Formula; Space group; Case; Method; Remark; Result
AuNiSn₈; C222; (010) face, 22.8 Å thick layer; LDA; doubtful; density of states within about 0.2 eV of the Fermi energy 0.448 states/eV per atom
Se₄SnZr; P2/m; -; rVV10; -; density of states within about 0.2 eV of the Fermi energy 0.244 states/eV per atom
Ag₂BiInLi₄; R3m; -; PBEsol; -; "density of states within about 0.2 eV of the Fermi energy 0.254 states/eV per atom; Hill shear modulus 19.20 GPa; Hill-averaged Young's modulus 50.87 GPa; elastic tensor component C11 89.23 GPa; elastic tensor component C12 34.43 GPa; elastic tensor component C13 21.74 GPa"
hafnium monosilicide; P6₃/mmc; -; r2SCAN; -; density of states within about 0.2 eV of the Fermi energy 0.267 states/eV per atom
SnC; Fm-3m; (001) surface, 4.7 Å film; PBEsol; doubtful; density of states within about 0.2 eV of the Fermi energy 0.655 states/eV per atom
CoGePtSi; Pmn2₁; (100) face, 3.5 Å thick layer; PW91; -; density of states within about 0.2 eV of the Fermi energy 0.624 states/eV per atom
CoNiCu; P3m1; (11-20) surface, 6.2 Å film; PBEsol; -; "density of states within about 0.2 eV of the Fermi energy 1.142 states/eV per atom; spin polarization near EF -69.96 %; maximum site-projected spin moment 1.837 Bohr magnetons"
1T-vanadium ditelluride; P-3m1; two-dimensional (2D) nanosheet, 3L; optB86b-vdW; -; "density of states within about 0.2 eV of the Fermi energy 0.741 states/eV per atom; spin polarization near EF -5.79 %; maximum site-projected spin moment 0.544 Bohr magnetons"